First-principles data

At the Boltzmann equation in PET-MAD (on a structure that the potential relaxed and DFT didn't) level, strontium calcium silicide (SrCaSi) (space group Pnma) (temperature: 300) shows a phonon mean free path at 50% cumulative lattice thermal conductivity at 300 K (BTE, machine-learning potential) of 32.4 nm.